DFT results

SiSb [Fm-3m]; WC (remark: doubtful: it includes the strain energy of another functional's geometry); energy difference ΔE with respect to the P-6m2 phase -329.4 meV/atom
TiTa [#166]; SCAN (remark: doubtful: it includes the strain energy of another functional's geometry); energy difference ΔE with respect to the P-6m2 phase -11.80 meV/atom
ZrTiN2 [R-3m]; DFT-PBE (remark: doubtful: it includes the strain energy of another functional's geometry); energy difference ΔE with respect to the P-6m2 phase -87.07 meV/atom
YAgO2 [P63/mmc]; WC; energy difference ΔE with respect to the P-6m2 phase -331.1 meV/atom
Mg2Zn [#189]; BLYP (remark: doubtful: it includes the strain energy of another functional's geometry); energy difference ΔE with respect to the P-6m2 phase -6.68 meV/atom
BeAl [#221]; DFT-PBE (remark: doubtful: it includes the strain energy of another functional's geometry); energy difference ΔE with respect to the P-6m2 phase -27.99 meV/atom
ScAlN2 [#122]; DFT-PBEsol; energy difference ΔE with respect to the P-6m2 phase 1.17 meV/atom
3C-carborundum; LAK (remark: doubtful: it includes the strain energy of another functional's geometry); energy difference ΔE with respect to the P-6m2 phase -477.4 meV/atom
gallium monotelluride (GaTe) [#216]; DFT (LDA) (remark: doubtful: it includes the strain energy of another functional's geometry); energy difference ΔE with respect to the P-6m2 phase 347.0 meV/atom
w-BN [P63mc]; LDA (VWN) (remark: doubtful: it includes the strain energy of another functional's geometry); energy difference ΔE with respect to the P-6m2 phase -37.58 meV/atom
TiV [#166]; PET-MAD-S 1.6 (machine-learned potential); energy difference ΔE with respect to the P-6m2 phase 3.50 meV/atom
β-gallium monoselenide [#194]; DFT (LDA) (remark: doubtful: it includes the strain energy of another functional's geometry); energy difference ΔE with respect to the P-6m2 phase 0.41 meV/atom
InGaN2 [Pna21]; PBEsol+D3(BJ) (remark: doubtful: it includes the strain energy of another functional's geometry); energy difference ΔE with respect to the P-6m2 phase -257.9 meV/atom
γ-TiCu; DFT-r2SCAN (remark: doubtful: it includes the strain energy of another functional's geometry); energy difference ΔE with respect to the P-6m2 phase -314.1 meV/atom
CoCu [R-3m]; DFT (LDA) (remark: doubtful: it includes the strain energy of another functional's geometry); energy difference ΔE with respect to the P-6m2 phase -18.79 meV/atom
L10 NiFe [#123], initial structure: P4/mmm; MEAM (force field); energy difference ΔE with respect to the P-6m2 phase -53.16 meV/atom